Sc4ZrPd5 (space group #123), substitutional Mg impurity at the Sc site (site 2 of 2), 25% Mg doping; optB86b-vdW; density of states within about 0.4 eV of the Fermi level: 0.702 states/eV per atom
Ta4CN (space group C2/m), (010) surface, 9.3 Å film; r2SCAN+D3(BJ); work function: 3.68 eV
Ti3Ru (space group #63); SevenNet-0 (machine-learned potential); lowest optical phonon at the zone centre (negative if imaginary): 80.13 cm⁻¹
HfO2 (hafnium oxide) (space group #29), (110) surface plane, 7.2 Å slab; r2SCAN; electron affinity: 1.62 eV [expt.: HfO2 (phase not stated): electron affinity = 2.7 eV]
Au5CuBi4, (110) film, about 12 Å thick, with As for the outermost Bi; N12; work function: 4.33 eV
zinc silicate-V, substitutional Mn impurity at the Si site, 1 out of 4; r2SCAN+rVV10; substitution energy: 4.12 eV
Hf3SnO8 (space group #3), substitutional In impurity at the Hf site (site 1 of 3), 1 out of 6; r2SCAN (remark: doubtful); substitution energy: 8.30 eV
ordered MoS0.5SeTe0.5 (space group #187), neutral S vacancy, 36 atoms per supercell; r2SCAN (remark: doubtful: the moment doesn't fit the electron count, so bands are partly filled on this k-mesh); net spin moment of the cell: 2.125 μB; largest spin moment on one atom: 0.492 μB
RhPd2In6 (space group #164), (11-20) surface plane, 6.7 Å slab; r2SCAN; mean distance to the nearest neighbour: 2.709 Å; distance between the film's outermost nuclei: 4.722 Å; shortest distance between two atoms: 2.678 Å
PtSe (space group #84), neutral Pt vacancy (site 2 of 3), Pt-rich limit, 32-atom supercell; SevenNet-l3i5 (machine-learned potential); formation energy: 0.61 eV
ordered Hf0.5Zr0.5S1.75Se0.25 (space group #156), substitutional P impurity at the S site (site 1 of 7), 1 out of 28; r2SCAN+D3(BJ); largest spin moment on one atom: 0.324 μB
Fe4PtNi3 (space group #123), neutral Ni antisite on the Fe site, 32 atoms per supercell; r2SCAN; density of states within about 0.4 eV of the Fermi level: 0.625 states/eV per atom; spin polarisation near the Fermi level: -55.70 %; net spin moment of the cell: 54.9 μB; largest spin moment on one atom: 3.113 μB